DFT (PBEsol) run on La-Rh-Bi compound La2Rh2Bi (No. 127), (100) slab, 11.5 Å thick finished: surface energy = 1.1 J/m²